Calculated properties

## L10 PdAu
PBEsol results
remark: doubtful: it includes the strain energy of another functional's geometry
mixing energy relative to Pd and Au in the Fm$\bar{3}$m structure: -81.04 meV/atom